Relaxed structures from a DFT study of N2 adsorbed on Rh(111) precovered with 1.9 (MeCp) per nm²

They can include metastable forms and reference structures, such as a clean host or a free molecule. Learned potentials proposed many of the starting structures, and made any amorphous part.

A slab (C18H21N2Rh100), relaxed in rev-vdW-DF2 with the first 50 atoms held:
141
Lattice="13.4753 0 0 -6.7377 11.67 0 0 0 25" pbc="T T F"
Rh 0 1.556 6
Rh 2.695 1.556 6
Rh 5.39 1.556 6
Rh 8.085 1.556 6
Rh 10.78 1.556 6
Rh -1.347 3.89 6
Rh 1.348 3.89 6
Rh 4.043 3.89 6
Rh 6.738 3.89 6
Rh 9.433 3.89 6
Rh -2.695 6.224 6
Rh 0 6.224 6
Rh 2.695 6.224 6
Rh 5.39 6.224 6
Rh 8.085 6.224 6
Rh -4.043 8.558 6
Rh -1.347 8.558 6
Rh 1.348 8.558 6
Rh 4.043 8.558 6
Rh 6.738 8.558 6
Rh -5.39 10.892 6
Rh -2.695 10.892 6
Rh 0 10.892 6
Rh 2.695 10.892 6
Rh 5.39 10.892 6
Rh 1.348 0.778 8.2
Rh 4.043 0.778 8.2
Rh 6.738 0.778 8.2
Rh 9.433 0.778 8.2
Rh 12.128 0.778 8.2
Rh 0 3.112 8.2
Rh 2.695 3.112 8.2
Rh 5.39 3.112 8.2
Rh 8.085 3.112 8.2
Rh 10.78 3.112 8.2
Rh -1.347 5.446 8.2
Rh 1.348 5.446 8.2
Rh 4.043 5.446 8.2
Rh 6.738 5.446 8.2
Rh 9.433 5.446 8.2
Rh -2.695 7.78 8.2
Rh 0 7.78 8.2
Rh 2.695 7.78 8.2
Rh 5.39 7.78 8.2
Rh 8.085 7.78 8.2
Rh -4.043 10.114 8.2
Rh -1.347 10.114 8.2
Rh 1.348 10.114 8.2
Rh 4.043 10.114 8.2
Rh 6.738 10.114 8.2
Rh 4.043 7.009 10.349
Rh 2.696 0.013 10.375
Rh 5.393 0.015 10.373
Rh 10.779 -0.001 10.372
Rh 1.352 2.321 10.375
Rh 4.045 2.33 10.369
Rh 6.735 2.325 10.377
Rh 9.439 2.334 10.364
Rh 12.124 2.336 10.367
Rh -2.693 4.675 10.363
Rh 0.006 4.675 10.379
Rh 2.701 4.659 10.357
Rh 5.385 4.659 10.36
Rh 8.081 4.675 10.38
Rh -1.349 7 10.376
Rh 1.336 6.999 10.37
Rh 6.747 6.997 10.367
Rh 9.432 6.99 10.396
Rh -5.382 9.335 10.351
Rh -2.678 9.332 10.379
Rh -0.013 9.333 10.371
Rh 2.683 9.349 10.377
Rh 5.389 9.355 10.372
Rh 1.357 11.659 10.374
Rh 6.726 11.665 10.37
Rh 0.015 1.556 12.509
Rh 8.074 1.56 12.507
Rh -1.35 3.867 12.511
Rh 1.338 3.893 12.505
Rh 6.752 3.89 12.506
Rh 9.441 3.879 12.519
Rh 2.712 6.219 12.504
Rh 5.366 6.231 12.508
Rh 4.035 8.525 12.498
Rh -4.065 8.587 12.505
Rh 1.356 8.566 12.508
Rh 6.739 8.569 12.504
Rh -5.399 10.881 12.516
Rh -2.696 10.879 12.505
Rh -0.001 10.891 12.513
Rh 10.778 1.573 12.601
Rh 4.043 3.909 12.601
Rh -2.687 6.215 12.607
Rh 2.683 1.552 12.705
Rh 5.403 1.558 12.699
Rh 0.02 6.209 12.681
Rh 8.068 6.222 12.713
Rh -1.359 8.569 12.735
Rh 2.687 10.882 12.711
Rh 5.402 10.883 12.722
C 10.767 1.027 14.635
N 7.933 6.223 14.61
C -2.146 6.488 14.646
C 9.602 0.117 14.698
C 11.959 0.158 14.708
C 3.307 1.131 14.733
C 4.786 1.13 14.73
C 2.87 2.5 14.684
C 5.227 2.498 14.681
C 4.049 3.405 14.657
C -0.789 5.904 14.682
C 0.18 6.967 14.71
C -0.558 8.245 14.74
C 3.335 10.43 14.742
C -1.97 7.961 14.759
C 4.821 10.446 14.784
H -0.601 4.892 15.048
H -3.995 8.723 15.014
H 5.371 0.309 15.15
H 8.63 0.444 15.072
H 12.92 0.521 15.081
H 1.905 2.844 15.064
H 6.194 2.84 15.06
H 1.195 6.872 15.099
H 2.721 0.31 15.151
H 10.748 1.98 15.177
H -2.942 6.004 15.222
H 5.308 8.37 15.184
H -0.122 9.156 15.158
H 2.771 9.593 15.16
H 3.157 5.245 15.369
H 4.934 5.26 15.359
H 6.675 9.497 15.372
H -2.706 9.872 15.449
C 4.051 4.628 15.546
C -2.988 8.81 15.466
C 5.59 9.382 15.518
N 7.848 6.231 15.731
H -3.076 8.481 16.519
H 4.061 4.328 16.612
H 5.379 9.451 16.602

A slab (C18H21N2Rh100), relaxed in rev-vdW-DF2 with the first 50 atoms held:
141
Lattice="13.4753 0 0 -6.7377 11.67 0 0 0 25" pbc="T T F"
Rh 0 1.556 6
Rh 2.695 1.556 6
Rh 5.39 1.556 6
Rh 8.085 1.556 6
Rh 10.78 1.556 6
Rh -1.347 3.89 6
Rh 1.348 3.89 6
Rh 4.043 3.89 6
Rh 6.738 3.89 6
Rh 9.433 3.89 6
Rh -2.695 6.224 6
Rh 0 6.224 6
Rh 2.695 6.224 6
Rh 5.39 6.224 6
Rh 8.085 6.224 6
Rh -4.043 8.558 6
Rh -1.347 8.558 6
Rh 1.348 8.558 6
Rh 4.043 8.558 6
Rh 6.738 8.558 6
Rh -5.39 10.892 6
Rh -2.695 10.892 6
Rh 0 10.892 6
Rh 2.695 10.892 6
Rh 5.39 10.892 6
Rh 1.348 0.778 8.2
Rh 4.043 0.778 8.2
Rh 6.738 0.778 8.2
Rh 9.433 0.778 8.2
Rh 12.128 0.778 8.2
Rh 0 3.112 8.2
Rh 2.695 3.112 8.2
Rh 5.39 3.112 8.2
Rh 8.085 3.112 8.2
Rh 10.78 3.112 8.2
Rh -1.347 5.446 8.2
Rh 1.348 5.446 8.2
Rh 4.043 5.446 8.2
Rh 6.738 5.446 8.2
Rh 9.433 5.446 8.2
Rh -2.695 7.78 8.2
Rh 0 7.78 8.2
Rh 2.695 7.78 8.2
Rh 5.39 7.78 8.2
Rh 8.085 7.78 8.2
Rh -4.043 10.114 8.2
Rh -1.347 10.114 8.2
Rh 1.348 10.114 8.2
Rh 4.043 10.114 8.2
Rh 6.738 10.114 8.2
Rh 4.042 7.008 10.347
Rh 2.695 0.013 10.377
Rh 5.394 0.015 10.374
Rh 10.777 0.003 10.375
Rh 13.467 0 10.358
Rh 1.352 2.321 10.374
Rh 4.045 2.331 10.369
Rh 6.737 2.324 10.38
Rh 9.444 2.333 10.372
Rh 12.117 2.338 10.377
Rh -2.693 4.677 10.361
Rh 0.006 4.675 10.377
Rh 2.701 4.659 10.355
Rh 5.385 4.66 10.361
Rh 8.082 4.673 10.378
Rh -1.348 7.001 10.375
Rh 1.336 6.999 10.369
Rh 6.747 6.996 10.371
Rh 9.431 6.992 10.396
Rh -5.382 9.336 10.352
Rh -2.678 9.332 10.381
Rh -0.013 9.333 10.371
Rh 5.388 9.345 10.362
Rh 2.683 9.354 10.384
Rh 1.356 11.661 10.37
Rh 0.016 1.56 12.507
Rh 8.076 1.558 12.507
Rh -1.348 3.878 12.508
Rh 1.34 3.896 12.503
Rh 6.753 3.89 12.505
Rh 9.441 3.891 12.514
Rh 2.712 6.218 12.501
Rh 5.367 6.229 12.511
Rh 4.041 8.527 12.502
Rh -4.069 8.591 12.507
Rh 1.355 8.566 12.507
Rh 6.733 8.575 12.514
Rh -5.408 10.886 12.518
Rh -2.695 10.88 12.505
Rh 0.001 10.889 12.512
Rh 4.045 3.909 12.602
Rh -2.69 6.219 12.605
Rh 5.397 10.878 12.603
Rh 2.681 1.552 12.703
Rh 5.404 1.558 12.698
Rh 10.787 1.573 12.691
Rh 0.018 6.212 12.681
Rh 8.066 6.225 12.714
Rh -1.36 8.57 12.737
Rh 2.694 10.873 12.743
N 7.942 6.194 14.612
C -2.16 6.487 14.645
C 4.907 11.193 14.638
C 11.492 0.993 14.681
C 3.307 1.128 14.73
C 4.786 1.124 14.727
C 10.092 1.32 14.725
C 2.873 2.498 14.684
C 5.23 2.492 14.681
C 4.053 3.401 14.658
C -0.805 5.898 14.68
C 0.169 6.956 14.711
C -0.565 8.238 14.742
C 9.336 0.052 14.754
C -1.978 7.959 14.76
C 3.536 10.627 14.76
H 12.287 1.651 15.038
H -0.621 4.884 15.043
H 3.929 8.51 15.045
H -4.001 8.718 15.032
H 2.719 0.308 15.148
H 5.368 0.301 15.146
H 9.684 2.253 15.119
H 1.908 2.843 15.064
H 6.197 2.832 15.062
H 1.181 6.851 15.104
H -2.959 6.006 15.219
H -0.129 9.147 15.164
H 5.724 10.718 15.196
H 1.592 11.659 15.175
H 3.162 5.241 15.373
H 4.941 5.253 15.364
H 2.26 9.011 15.427
H -2.71 9.874 15.445
C 4.057 4.623 15.549
C -2.99 8.812 15.471
C 3.312 9.324 15.472
N 7.866 6.173 15.733
H -3.064 8.491 16.528
H 3.601 9.432 16.535
H 4.066 4.321 16.614

A slab (C18H21N2Rh100), relaxed in rev-vdW-DF2 with the first 50 atoms held:
141
Lattice="13.4753 0 0 -6.7377 11.67 0 0 0 25" pbc="T T F"
Rh 0 1.556 6
Rh 2.695 1.556 6
Rh 5.39 1.556 6
Rh 8.085 1.556 6
Rh 10.78 1.556 6
Rh -1.347 3.89 6
Rh 1.348 3.89 6
Rh 4.043 3.89 6
Rh 6.738 3.89 6
Rh 9.433 3.89 6
Rh -2.695 6.224 6
Rh 0 6.224 6
Rh 2.695 6.224 6
Rh 5.39 6.224 6
Rh 8.085 6.224 6
Rh -4.043 8.558 6
Rh -1.347 8.558 6
Rh 1.348 8.558 6
Rh 4.043 8.558 6
Rh 6.738 8.558 6
Rh -5.39 10.892 6
Rh -2.695 10.892 6
Rh 0 10.892 6
Rh 2.695 10.892 6
Rh 5.39 10.892 6
Rh 1.348 0.778 8.2
Rh 4.043 0.778 8.2
Rh 6.738 0.778 8.2
Rh 9.433 0.778 8.2
Rh 12.128 0.778 8.2
Rh 0 3.112 8.2
Rh 2.695 3.112 8.2
Rh 5.39 3.112 8.2
Rh 8.085 3.112 8.2
Rh 10.78 3.112 8.2
Rh -1.347 5.446 8.2
Rh 1.348 5.446 8.2
Rh 4.043 5.446 8.2
Rh 6.738 5.446 8.2
Rh 9.433 5.446 8.2
Rh -2.695 7.78 8.2
Rh 0 7.78 8.2
Rh 2.695 7.78 8.2
Rh 5.39 7.78 8.2
Rh 8.085 7.78 8.2
Rh -4.043 10.114 8.2
Rh -1.347 10.114 8.2
Rh 1.348 10.114 8.2
Rh 4.043 10.114 8.2
Rh 6.738 10.114 8.2
Rh 2.694 4.674 10.345
Rh 8.099 0.002 10.373
Rh 10.773 0.003 10.38
Rh -1.344 2.338 10.378
Rh 1.357 2.323 10.361
Rh 4.032 2.325 10.366
Rh 6.733 2.338 10.373
Rh 9.433 2.35 10.37
Rh -0.016 4.656 10.379
Rh 5.397 4.663 10.366
Rh 8.081 4.653 10.399
Rh 10.78 4.665 10.374
Rh -4.037 6.997 10.363
Rh -1.354 6.998 10.364
Rh 1.343 7.011 10.364
Rh 4.046 7.022 10.374
Rh 6.748 7.001 10.353
Rh -2.695 9.343 10.365
Rh 0.006 9.332 10.362
Rh 2.696 9.339 10.374
Rh 5.379 9.333 10.365
Rh -5.393 9.354 10.381
Rh -4.044 11.668 10.374
Rh -1.347 11.665 10.367
Rh 6.741 11.659 10.377
Rh 8.08 1.55 12.511
Rh 10.782 1.548 12.506
Rh -0.007 1.562 12.501
Rh 5.398 1.555 12.5
Rh 1.363 3.896 12.503
Rh 4.016 3.904 12.506
Rh 0.021 6.241 12.506
Rh 2.695 6.197 12.5
Rh 5.393 6.236 12.511
Rh 8.064 6.252 12.508
Rh -4.041 8.533 12.504
Rh 6.73 8.542 12.515
Rh -1.342 8.563 12.519
Rh -0.018 10.9 12.509
Rh 5.407 10.891 12.505
Rh -2.674 6.245 12.61
Rh 1.339 8.546 12.616
Rh -2.686 10.877 12.607
Rh 2.703 1.571 12.689
Rh -1.323 3.894 12.73
Rh 6.711 3.886 12.711
Rh 9.439 3.898 12.678
Rh 4.044 8.541 12.729
Rh -5.393 10.873 12.738
Rh 2.688 10.911 12.689
N 6.542 3.817 14.605
C -2.621 5.659 14.641
C 1.859 8.854 14.646
C -3.192 11.186 14.64
C 1.238 0.051 14.748
C 3.398 0.987 14.684
C 1.999 1.316 14.724
C 9.991 3.448 14.722
C 11.466 3.373 14.744
C 9.63 4.84 14.679
C 4.162 9.403 14.74
C 1.998 10.325 14.684
C 3.395 10.665 14.717
C -1.477 4.712 14.752
C 3.237 8.299 14.757
C -4.565 10.624 14.755
H 8.682 5.243 15.034
H 2.888 6.173 15.038
H -4.167 8.512 15.039
H 1.199 10.977 15.045
H 4.191 1.643 15.05
H 1.596 2.247 15.125
H 9.358 2.658 15.13
H 0.178 6.074 15.066
H 3.798 11.598 15.117
H 11.998 2.511 15.155
H -2.579 6.599 15.205
H 1.05 8.38 15.217
H 5.172 9.343 15.153
H -2.378 10.71 15.202
H -6.507 11.658 15.166
H 0.574 4.366 15.369
H 4.552 6.698 15.392
H 7.63 8.988 15.383
C -0.219 5.122 15.464
C 3.495 6.996 15.46
C -4.799 9.317 15.459
N 6.443 3.768 15.724
H -0.436 5.273 16.539
H 3.224 7.094 16.529
H -4.536 9.422 16.529

A slab (C18H21N2Rh100), relaxed in rev-vdW-DF2 with the first 50 atoms held:
141
Lattice="13.4753 0 0 -6.7377 11.67 0 0 0 25" pbc="T T F"
Rh 0 1.556 6
Rh 2.695 1.556 6
Rh 5.39 1.556 6
Rh 8.085 1.556 6
Rh 10.78 1.556 6
Rh -1.347 3.89 6
Rh 1.348 3.89 6
Rh 4.043 3.89 6
Rh 6.738 3.89 6
Rh 9.433 3.89 6
Rh -2.695 6.224 6
Rh 0 6.224 6
Rh 2.695 6.224 6
Rh 5.39 6.224 6
Rh 8.085 6.224 6
Rh -4.043 8.558 6
Rh -1.347 8.558 6
Rh 1.348 8.558 6
Rh 4.043 8.558 6
Rh 6.738 8.558 6
Rh -5.39 10.892 6
Rh -2.695 10.892 6
Rh 0 10.892 6
Rh 2.695 10.892 6
Rh 5.39 10.892 6
Rh 1.348 0.778 8.2
Rh 4.043 0.778 8.2
Rh 6.738 0.778 8.2
Rh 9.433 0.778 8.2
Rh 12.128 0.778 8.2
Rh 0 3.112 8.2
Rh 2.695 3.112 8.2
Rh 5.39 3.112 8.2
Rh 8.085 3.112 8.2
Rh 10.78 3.112 8.2
Rh -1.347 5.446 8.2
Rh 1.348 5.446 8.2
Rh 4.043 5.446 8.2
Rh 6.738 5.446 8.2
Rh 9.433 5.446 8.2
Rh -2.695 7.78 8.2
Rh 0 7.78 8.2
Rh 2.695 7.78 8.2
Rh 5.39 7.78 8.2
Rh 8.085 7.78 8.2
Rh -4.043 10.114 8.2
Rh -1.347 10.114 8.2
Rh 1.348 10.114 8.2
Rh 4.043 10.114 8.2
Rh 6.738 10.114 8.2
Rh 1.351 2.34 10.348
Rh 5.383 0.014 10.379
Rh 8.084 0.01 10.36
Rh 10.782 0.003 10.38
Rh 4.057 2.328 10.369
Rh 6.739 2.334 10.375
Rh 9.438 2.322 10.393
Rh 12.123 2.329 10.373
Rh 0.002 4.678 10.362
Rh 2.707 4.686 10.384
Rh 5.406 4.662 10.368
Rh 8.075 4.666 10.374
Rh 10.773 4.665 10.353
Rh -4.044 7.012 10.367
Rh -1.341 7.002 10.357
Rh 1.35 7.003 10.374
Rh 4.034 6.994 10.37
Rh 6.733 7.02 10.379
Rh -2.695 9.332 10.369
Rh 0.011 9.337 10.37
Rh 2.686 9.334 10.378
Rh 5.392 9.326 10.374
Rh 8.083 9.335 10.375
Rh -6.729 11.661 10.362
Rh -4.052 11.662 10.364
Rh 0.024 1.577 12.502
Rh 2.686 1.562 12.509
Rh -1.349 3.909 12.517
Rh 1.344 3.863 12.504
Rh 4.031 3.895 12.505
Rh 9.458 3.927 12.51
Rh -2.69 6.229 12.521
Rh 5.381 6.224 12.51
Rh 8.087 6.215 12.504
Rh -1.373 8.563 12.505
Rh 4.052 8.557 12.505
Rh -2.692 10.902 12.503
Rh -0.001 10.876 12.501
Rh 2.689 10.893 12.515
Rh 5.374 10.888 12.497
Rh 8.076 1.54 12.595
Rh -0.012 6.206 12.604
Rh -4.037 8.553 12.624
Rh 5.38 1.54 12.736
Rh 10.8 1.559 12.708
Rh 6.743 3.903 12.69
Rh 2.692 6.207 12.741
Rh 6.731 8.544 12.737
Rh 1.338 8.572 12.689
Rh -5.388 10.917 12.68
N 10.93 1.533 14.606
C 7.583 1.831 14.637
C 0.483 6.498 14.639
C -4.566 8.907 14.649
C 5.277 2.366 14.747
C 7.438 3.301 14.679
C 6.038 3.632 14.721
C 0.607 7.969 14.677
C 2 8.325 14.725
C 6.594 9.423 14.736
C -4.731 10.377 14.684
C -6.134 10.695 14.709
C 6.213 1.272 14.754
C 1.863 5.958 14.762
C 2.779 7.069 14.752
C 7.54 8.336 14.76
H 8.237 3.947 15.048
H -0.206 8.606 15.031
H 1.516 3.834 15.062
H 5.634 4.559 15.127
H 7.955 6.238 15.088
H 2.391 9.261 15.128
H 5.585 9.356 15.15
H -0.068 10.856 15.069
H -3.954 11.047 15.054
H -6.551 11.626 15.095
H 8.384 1.353 15.209
H 4.269 2.299 15.164
H -0.33 6.009 15.19
H 3.785 7.022 15.176
H -3.754 8.442 15.224
H 3.175 4.375 15.434
H 6.265 6.716 15.41
H -1.772 11.276 15.379
C 2.116 4.664 15.481
C 7.312 7.043 15.488
C -0.739 11.638 15.468
N 11.019 1.51 15.726
H 6.238 0.095 16.541
H 1.83 4.774 16.545
H 7.563 7.171 16.558

A slab (C18H21Rh100), relaxed in rev-vdW-DF2 with the first 50 atoms held:
139
Lattice="13.4753 0 0 -6.7377 11.67 0 0 0 25" pbc="T T F"
Rh 0 1.556 6
Rh 2.695 1.556 6
Rh 5.39 1.556 6
Rh 8.085 1.556 6
Rh 10.78 1.556 6
Rh -1.347 3.89 6
Rh 1.348 3.89 6
Rh 4.043 3.89 6
Rh 6.738 3.89 6
Rh 9.433 3.89 6
Rh -2.695 6.224 6
Rh 0 6.224 6
Rh 2.695 6.224 6
Rh 5.39 6.224 6
Rh 8.085 6.224 6
Rh -4.043 8.558 6
Rh -1.347 8.558 6
Rh 1.348 8.558 6
Rh 4.043 8.558 6
Rh 6.738 8.558 6
Rh -5.39 10.892 6
Rh -2.695 10.892 6
Rh 0 10.892 6
Rh 2.695 10.892 6
Rh 5.39 10.892 6
Rh 1.348 0.778 8.2
Rh 4.043 0.778 8.2
Rh 6.738 0.778 8.2
Rh 9.433 0.778 8.2
Rh 12.128 0.778 8.2
Rh 0 3.112 8.2
Rh 2.695 3.112 8.2
Rh 5.39 3.112 8.2
Rh 8.085 3.112 8.2
Rh 10.78 3.112 8.2
Rh -1.347 5.446 8.2
Rh 1.348 5.446 8.2
Rh 4.043 5.446 8.2
Rh 6.738 5.446 8.2
Rh 9.433 5.446 8.2
Rh -2.695 7.78 8.2
Rh 0 7.78 8.2
Rh 2.695 7.78 8.2
Rh 5.39 7.78 8.2
Rh 8.085 7.78 8.2
Rh -4.043 10.114 8.2
Rh -1.347 10.114 8.2
Rh 1.348 10.114 8.2
Rh 4.043 10.114 8.2
Rh 6.738 10.114 8.2
Rh 2.696 0.014 10.377
Rh 5.392 0.013 10.374
Rh 10.779 -0.001 10.373
Rh 1.351 2.321 10.376
Rh 4.044 2.33 10.372
Rh 6.733 2.321 10.38
Rh 9.441 2.328 10.365
Rh 12.125 2.337 10.369
Rh -2.69 4.673 10.363
Rh 0.007 4.675 10.381
Rh 2.7 4.659 10.36
Rh 5.381 4.658 10.364
Rh 8.082 4.66 10.357
Rh -4.029 6.998 10.364
Rh -1.345 7.001 10.376
Rh 1.336 6.998 10.374
Rh 4.039 7.008 10.353
Rh 6.74 7.003 10.355
Rh -5.383 9.339 10.353
Rh -2.674 9.337 10.38
Rh -0.011 9.334 10.374
Rh 2.685 9.348 10.38
Rh 5.387 9.357 10.374
Rh 1.357 11.659 10.377
Rh 6.726 11.666 10.372
Rh 0.015 1.555 12.511
Rh 8.075 1.565 12.509
Rh -1.353 3.869 12.512
Rh 1.337 3.894 12.508
Rh 6.766 3.912 12.513
Rh 9.43 3.896 12.523
Rh 2.712 6.219 12.51
Rh 5.394 6.233 12.52
Rh 8.077 6.22 12.524
Rh 4.039 8.523 12.503
Rh 6.747 8.547 12.513
Rh -4.072 8.565 12.504
Rh 1.355 8.564 12.51
Rh -5.398 10.875 12.516
Rh -2.697 10.877 12.506
Rh -0.003 10.89 12.515
Rh 10.778 1.575 12.599
Rh 4.048 3.912 12.602
Rh -2.715 6.218 12.612
Rh 2.684 1.552 12.705
Rh 5.405 1.562 12.7
Rh 0.012 6.208 12.687
Rh -1.365 8.566 12.739
Rh 2.687 10.882 12.711
Rh 5.403 10.88 12.724
C 10.761 1.036 14.634
C -2.184 6.492 14.644
C 9.598 0.124 14.697
C 11.955 0.17 14.708
C 3.305 1.133 14.733
C 4.785 1.129 14.732
C 2.872 2.504 14.684
C 5.229 2.495 14.683
C 4.053 3.405 14.658
C -0.832 5.894 14.684
C 0.146 6.949 14.721
C -0.581 8.234 14.749
C 3.334 10.437 14.742
C -1.995 7.962 14.76
C 4.82 10.457 14.786
H -0.653 4.879 15.044
H -4.025 8.682 15.042
H 5.367 0.305 15.149
H 8.624 0.449 15.069
H 12.915 0.536 15.081
H 6.197 2.837 15.06
H 1.907 2.85 15.063
H 1.159 6.844 15.115
H 2.718 0.314 15.152
H 10.74 1.989 15.174
H -3.002 6.016 15.2
H 5.319 8.386 15.197
H -0.138 9.141 15.168
H 2.771 9.599 15.16
H 3.168 5.25 15.37
H 4.947 5.253 15.359
H 6.673 9.525 15.398
H -2.755 9.879 15.414
C 4.06 4.628 15.548
C -3.012 8.812 15.468
C 5.589 9.401 15.533
H -3.061 8.514 16.533
H 4.067 4.327 16.614
H 5.363 9.474 16.614
